DFT results

Q: What does rev-vdW-DF2 give for solid Al2Mg(acac)4(OiPr)4 (molecular crystal, space group Ccce, 2 formula units per primitive cell) (remark: this method missed its lab check on differences between like compounds; melting and decomposition are ignored; this method overstates metal-organics' vapor pressures, on average over tenfold; this functional's sublimation energies depend on the pseudopotentials)?
A: The log₁₀(P_sat/Pa) at 25 °C is -11.9, the log₁₀(P_sat/Pa) at 200 °C is 0.2, the log₁₀(P_sat/Pa) at 250 °C is 2.2, the log₁₀(P_sat/Pa) at 300 °C is 3.8 and the T_sub(P_vap = 1 Torr) is 522 K.